## La2Rh2Zn (space group C2/c)
rVV10 results
near-Fermi-level density of states (DOS, window half-width ≈ 0.2 eV): 0.589 states/eV per atom